DD-PBE0 on HSE06 geometries run on AlN, Cr_{Al} center, charge -2, spin 5/2, about C3v symmetry, nucleus: Al with 4 N at 1.88 to 1.89 Å, 5.1 Å from the atom with the most spin finished: ²⁷Al quadrupolar coupling constant = -0.61 MHz, local spin population from Voronoi analysis = 0.004 electrons
r2SCAN on HSE06 geometries run on alpha-Al2O3, (C_{O}–C_{O}) defect complex, charge +1, spin 1/2, about C1 symmetry, nucleus: Al with 5 O at 1.84 to 2.02 Å and 1 C at 2.10 Å, 3.0 Å from the atom with the most spin finished: ²⁷Al quadrupolar coupling constant = -3.37 MHz, local spin population from Voronoi analysis = 0.068 electrons